Simulation summary

Within PBE0-D3(BJ) on r2SCAN+rVV10 geometries, one CO molecule in OSG (SiCOH) with two methyl groups per three Si atoms (modeled as Si27C18O45H54) (remark: not checked against measurements; the glass is a bond-switching model) is found to have a solution energy at the most stable site (relative to the free gas, negative if bound, median of 5 cells) of -0.25 eV. One NH3 molecule in amorphous SiO2 of ordinary density, built by bond switching was studied in r2SCAN+rVV10 (remark: not checked against measurements; the glass is a bond-switching model), where its solution energy at the most stable site (relative to the free gas, negative if bound, median of 5 cells) equals -0.82 eV and its incorporation energy with zero-point correction at the most stable site (from the free gas, negative if exothermic, median over 5 cells) equals -0.66 eV.